Computed values

crystal & space group & method & computed bandgap energy [eV] \\
\hline
intermetallic FePd$_6$Zn$_5$ & #12 & HISS & 0.0 \\